[DFT (r2SCAN)] Pd4AgSn (C2/m): interband contribution to ε2 at 3 eV = 9.7, interband contribution to ε2 at 5 eV = 5.8